{"formula": "Ta4FeZn", "sg": "P4/mcc", "xc": "r²SCAN", "avg. Bader charge (Ta) [e]": 0.58, "avg. Bader charge (Fe) [e]": -1.28, "avg. Bader charge (Zn) [e]": -1.03}
{"formula": "Sc2NiPt2", "sg": "Immm", "xc": "r²SCAN", "avg. Bader charge (Sc) [e]": 1.67, "avg. Bader charge (Ni) [e]": -0.23, "avg. Bader charge (Pt) [e]": -1.55}
{"formula": "NiNb2Ge", "sg": "No. 11", "xc": "r²SCAN", "avg. Bader charge (Nb) [e]": 1.06, "avg. Bader charge (Ni) [e]": -1.06, "avg. Bader charge (Ge) [e]": -1.06}
{"formula": "ThKCsBr6", "sg": "No. 163", "xc": "r2SCAN+rVV10", "avg. Bader charge (Cs) [e]": 0.87, "avg. Bader charge (K) [e]": 0.86, "avg. Bader charge (Th) [e]": 2.47, "avg. Bader charge (Br) [e]": -0.70}